When PdPt2Au (R-3m) is calculated with r²SCAN, the N_4d(EF) of Pd in states/(eV·Pd atom) is 1.51, the N_5d(EF) of Pt in states/(eV·Pt atom) is 1.23 and the N_5d(EF) of Au in states/(eV·Au atom) is 0.21. When KSnS4 (P21/c) is calculated with r2SCAN+rVV10, the density-of-states mass of conduction electrons is 2.4 mₑ, the effective DOS Nc (T = 300 K) is 9.5e+19 cm^-3, the energy separation to the next conduction band is 0.00 eV, the valence-band hole effective mass is 1.4 mₑ, the hole DOS effective mass is 1.4 mₑ and the hole effective density of states (Nv) at 300 K is 4.2e+19 cm^-3.